{"formula": "clean Mo(110) surface", "case": "one impact of a neutral 50 eV Ar atom, normal incidence, impact parameters 0.87 Å to top-layer Mo and 0.84 Å to Mo at depth 2.1 Å, slab at 0 K, depth measured from the topmost host atom, positive inward", "xc": "r2SCAN molecular dynamics", "remark": "one trajectory, not a mean", "projectile d_NN (t = 24.2 fs) [Å]": 1.49, "projectile d_NN (t = 30.9 fs) [Å]": 1.75, "projectile d_NN (t = 55.4 fs) [Å]": 2.44, "projectile d_NN (t = 66.4 fs) [Å]": 3.02, "projectile d_NN (t = 77 fs) [Å]": 3.56, "projectile d_NN (t = 98 fs) [Å]": 4.59}
{"formula": "HCl-mediated Sn–O bond scission in the SnO₂ model cluster Sn(OH)F₂-OSn(OH)₃ in water", "case": "with 3 extra waters treated explicitly, 1 mol L⁻¹ preassembled etchant, metal first coordinates the incoming group", "xc": "ωB97M-V/C-PCM//B3LYP-D4", "remark": "this method missed its lab check; includes the metal's uptake of water; the metal may hold too few waters; forms with a further bridge, which can be much lower, were left out", "ΔG(separated reactants → reactant complex) at 25 °C [kJ mol⁻¹]": -130.6, "activation free energy from the separated reactants to the first transition state (Sn–Cl bond formation) at 25 °C [kJ mol⁻¹]": -112.5, "Gibbs free energy of the intermediate (bond intact, new non-water ligand on the metal) relative to the separated reactants at 25 °C [kJ mol⁻¹]": -199.0, "relative free energy of TS2 at 25 °C (Sn-O cleavage, separated reactants taken as zero) [kJ mol⁻¹]": -136.2, "ΔG(separated reactants → product complex) at 25 °C [kJ mol⁻¹]": -156.0}
{"formula": "an O vacancy near the interface of amorphous HfO2 on amorphous Al2O3", "case": "3.0 Å into the amorphous Al2O3 from interface 1, at a site bonded to 3 Al", "xc": "TASK", "remark": "one site in one model; a metastable level in HSE06; not converged with the cell's size; the same calculation in HSE06 missed its lab check", "ε(+1/0) − E_VBM, a-HfO₂ [eV]": 3.45}
{"formula": "amorphous indium zinc oxide with an atomic In:Zn ratio of 1:3", "case": "Zn atom (bonded to 5 O; 3.64 Å from the defect) at interstitial H (charge -1; as H on metal; nearest metals Zn at 1.6 Å, Zn at 1.7 Å, Zn at 2.7 Å, In at 2.9 Å and Zn at 3.2 Å)", "xc": "HSE06 on r2SCAN geometries", "remark": "such values missed their lab check; a learned potential made the glass; usually not the lowest form at this charge; includes a lasting rearrangement of the glass", "⁶⁷Zn quadrupolar coupling constant C_Q [MHz]": 28.9}